DFT results

At the HSE06 level, NiPdO3 (R-3) shows a calculated Eg (direct) of 2.75 eV.
At the r2SCAN level, Y3InS2 (P63/mmc) shows a ΔHf of -1.69 eV per atom.
At the r²SCAN+rVV10 level, AlHf3S6 (C2/m) shows a mean atomic volume of 19.5 Å³ per atom.
According to r²SCAN+rVV10, K3C4S (P3m1) has a density of 1.70 g/cm3, a signed distance to the hull of all other phases (positive above) of 27 meV per atom, an atomization energy per atom of 5.06 eV per atom and a density of states at the Fermi energy of 0.18 per eV per atom.
At the phonons at Γ and the response to a field (r²SCAN) level, HgS (Pnma) (temperature: 600, bands: hse06, carriers: electrons, doping: 19) shows a static dielectric constant used in AMSET of 14.2 and an effective polar phonon frequency in energy units of 18 meV.
According to r2SCAN, NaCaCu2H6 (P4/mmm) has a density of 3.68 g/cm3, a signed distance to the hull of all other phases (positive above) of 20 meV per atom, an atomization energy per atom of 2.75 eV per atom and a density of states at the Fermi energy of 0.11 per eV per atom.
According to Boltzmann equation in PET-MAD, on a structure that the potential relaxed and DFT didn't, CsBa4Sn2Sb3O16 (P4/mmm) (temperature: 300) has a relative weight of the Wigner coherence term in κ_lat at 300 K (BTE with an ML interatomic potential) of 14.27 %, a 4ph share of the total scattering rate of heat-carrying phonons at 300 K (phonon BTE with an ML potential) of 9.1 %, a κ-weighted median phonon MFP (MLIP, BTE, 300 K) of 5.8 nm, a MLIP lattice thermal conductivity in the a direction at 300 K from the phonon BTE of 4.33 W/(m·K), a lattice thermal conductivity along the b axis at 300 K from the Boltzmann transport equation with a machine-learning potential of 4.33 W/(m·K) and a lattice thermal conductivity along [001] at 300 K obtained by solving the BTE with MLIP force constants of 0.55 W/(m·K).
According to r2SCAN, CaRuAl4As2 (R-3m) has a net spin moment of 0.00 μB/atom.
At the r²SCAN+U level, NbVO4 (I41md) shows a density of 5.19 g/cm3 and a signed distance to the hull of all other phases (positive above) of 5 meV per atom.
At the r²SCAN+rVV10 level, CuSbTeSe (Pnma) shows a mean atomic volume of 26.1 Å³ per atom.
At the HSE06 level, La4Ga3AlO12 (P-1) shows a mean atomic volume of 11.5 Å³ per atom.
According to r2SCAN, NaZrSb (P4/nmm) has a ΔHf of -0.55 eV per atom.